Calculated properties

We ran DFT-PBEsol on YAgSb2 [P4/nmm] (r2SCAN structure) and found that its mean Fermi velocity is 9.65 ×10⁵ m/s. We ran DFT (r2SCAN) on LaRh2B2C [I4/mmm] (r2SCAN structure) and found that its mean Fermi velocity is 5.87 ×10⁵ m/s. When SrPtIn4 [Cmcm] (r2SCAN structure, axes a < c < b) is calculated with DFT (r2SCAN), the mean Fermi velocity is 8.60 ×10⁵ m/s. We ran LAK on RhIn3 [P42/mnm] (r2SCAN structure) and found that its mean Fermi velocity is 5.73 ×10⁵ m/s. When BaZn5 [Cmcm] (r2SCAN structure, axes c < b < a) is calculated with r2SCAN with spin–orbit coupling, the mean Fermi velocity is 6.02 ×10⁵ m/s. When lacunar spinel GaNb4S8 (r2SCAN structure) is calculated with hybrid DFT (HSE06), the mean Fermi velocity is 2.05 ×10⁵ m/s. When gamma-MgAgSb (r2SCAN structure) is calculated with DFT-PBEsol (remark: without dispersion, so weakly bound layers or chains may lie too far apart), the mean Fermi velocity is 7.37 ×10⁵ m/s. When Ni13In9 [C2/m] (r2SCAN structure, axes b < c < a) is calculated with DFT-PBEsol, the mean Fermi velocity is 3.32 ×10⁵ m/s. We ran DFT (r2SCAN) on YMgIn [P-62m] (r2SCAN structure) and found that its mean Fermi velocity is 4.89 ×10⁵ m/s. We ran DFT-PBEsol on Li2Pd [P6/mmm] (r2SCAN structure) (remark: the lattice has imaginary phonons at 295 K in one or more functionals) and found that its mean Fermi velocity is 8.93 ×10⁵ m/s. We ran r2SCAN with spin–orbit coupling on LuCoGa5 [P4/mmm] (r2SCAN structure) and found that its mean Fermi velocity is 7.82 ×10⁵ m/s. We ran DFT-PBEsol on monoclinic NbTe2 [C2/m] (r2SCAN structure, axes b < c < a) (remark: without dispersion, so weakly bound layers or chains may lie too far apart) and found that its mean Fermi velocity is 3.43 ×10⁵ m/s. We ran LAK on CaAuIn2 [Cmcm] (r2SCAN structure, axes a < c < b) and found that its mean Fermi velocity is 8.81 ×10⁵ m/s. When TaNiTe2 [Pmna] (r2SCAN structure, axes c < b < a) is calculated with LAK (remark: without dispersion, so weakly bound layers or chains may lie too far apart), the mean Fermi velocity is 3.23 ×10⁵ m/s. When LaAl2Ge2 [P-3m1] (r2SCAN structure) is calculated with DFT-PBEsol, the mean Fermi velocity is 6.86 ×10⁵ m/s. We ran DFT-PBEsol on YNi2Ge2 [I4/mmm] (r2SCAN structure) and found that its mean Fermi velocity is 5.22 ×10⁵ m/s. We ran r2SCAN with spin–orbit coupling on rutile-type TaO2 (r2SCAN structure) (remark: the lattice has imaginary phonons at 295 K in one or more functionals) and found that its mean Fermi velocity is 5.87 ×10⁵ m/s. When LuRhGe [Pnma] (r2SCAN structure, axes b < a < c) is calculated with r2SCAN with spin–orbit coupling, the mean Fermi velocity is 4.40 ×10⁵ m/s. We ran r2SCAN with spin–orbit coupling on SrNbO3 [Pnma] (r2SCAN structure, axes a < c < b) and found that its mean Fermi velocity is 6.52 ×10⁵ m/s. We ran LAK on Sc5Sn3 [P63/mcm] (r2SCAN structure) and found that its mean Fermi velocity is 2.17 ×10⁵ m/s. We ran r2SCAN with spin–orbit coupling on L21 ScPd2In (r2SCAN structure) (remark: the lattice has imaginary phonons at 295 K in one or more functionals) and found that its mean Fermi velocity is 7.05 ×10⁵ m/s. When ScPtIn [P-62m] (r2SCAN structure) is calculated with LAK, the mean Fermi velocity is 4.48 ×10⁵ m/s. We ran hybrid DFT (HSE06) on La2PI2 [P-3m1] (r2SCAN structure) (remark: without dispersion, so weakly bound layers or chains may lie too far apart) and found that its mean Fermi velocity is 6.36 ×10⁵ m/s. When YPdIn [P-62m] (r2SCAN structure) is calculated with LAK, the mean Fermi velocity is 4.90 ×10⁵ m/s. We ran hybrid DFT (HSE06) on Mg2Ir5SiB2 [P4/mbm] (r2SCAN structure) and found that its mean Fermi velocity is 9.60 ×10⁵ m/s. We ran LAK on Pt8In2As [P4/mmm] (r2SCAN structure) and found that its mean Fermi velocity is 4.63 ×10⁵ m/s. We ran hybrid DFT (HSE06) on YAuSn [P63mc] (r2SCAN structure) and found that its mean Fermi velocity is 6.33 ×10⁵ m/s. We ran DFT (r2SCAN) on PtGe2 [Pnnm] (r2SCAN structure, axes c < a < b) and found that its mean Fermi velocity is 6.56 ×10⁵ m/s. When NbPtGe [Pnma] (r2SCAN structure, axes b < a < c) is calculated with DFT-PBEsol, the mean Fermi velocity is 2.84 ×10⁵ m/s. We ran DFT (r2SCAN) on PdBi [Cmc21] (r2SCAN structure, axes b < a < c) and found that its mean Fermi velocity is 7.44 ×10⁵ m/s. When SrCdGe [Pnma] (r2SCAN structure, axes b < a < c) is calculated with LAK (remark: its Fermi surface is small, so slight doping could change this greatly), the mean Fermi velocity is 3.27 ×10⁵ m/s. When PtTl2 [I4/mcm] (r2SCAN structure) is calculated with r2SCAN with spin–orbit coupling, the mean Fermi velocity is 7.52 ×10⁵ m/s.